DFT results

4H-carborundum, (O_C–C_Si) defect complex, 4H polytype, charge 0, on the Si site with 4 C at 1.88 to 1.89 Å and the C site with 4 Si at 1.88 to 1.90 Å, atom: Si with 1 O at 1.83 Å and 3 C at 1.85 to 1.86 Å, 1.8 Å from the defect by r2SCAN -> Bader charge of Si (ground state) 2.81 e, change in the Bader charge of Si (from the perfect crystal) 0.08 e
dried non-crystalline SiO2 with strained, surface-exposed Si and free OH at an areal density of 1.4 nm⁻², surface Si atom (bonded to 4 O, and to O of the adsorbate; 1.5 Å below the adsorbate-free surface's top heavy atom) beside intact adsorbed EtOH, adsorption density 0.69 nm⁻² by r2SCAN on r2SCAN+rVV10 geometries (remark: one small patch, and a learned potential made the glass; the surface is metastable, as it has a lower form) -> Bader charge of Si (ground state) 3.23 e, Bader charge of Si (with the core hole, counting its charge) 3.36 e
(-111)-oriented monoclinic HfO2 after surface hydroxylation (2.3 × 10¹⁴ terminal and 2.3 × 10¹⁴ bridging OH groups/cm²), Si atom (bonded to C and 3 Cl, and to O of the surface) of intact adsorbed Si(nPr)Cl3, adsorption density 0.76 nm⁻² by r2SCAN on r2SCAN+rVV10 geometries (remark: at best metastable, as a reacted form is lower) -> Bader charge of Si (ground state) 2.85 e, Bader charge of Si (with the core hole, counting its charge) 2.10 e, adsorbate's gain of Bader electrons with the core hole (which overstates the charge transfer) 0.27
clean (010) face of orthorhombic NiSi (Pnma, shortest axis b), surface Si atom (bonded to 4 Ni and Si, and to Ti of the adsorbate; 0.2 Å above the adsorbate-free surface's top heavy atom) beside intact adsorbed TiCl4, adsorption density 0.89 nm⁻² by r2SCAN on r2SCAN+rVV10 geometries (remark: the thin slab distorts; the surface is metastable, as it has a lower form; may be in another magnetic state; at best metastable, as a reacted form is lower) -> Bader charge of Si (ground state) 0.01 e, Bader charge of Si (with the core hole, counting its charge) -0.68 e